First-principles data

Task: estimate the GGA-PBEsol result for GeSi3 (11-20) (P3m1) (H-terminated 7.7 Å slab).
Answer: ionization energy 4.81 eV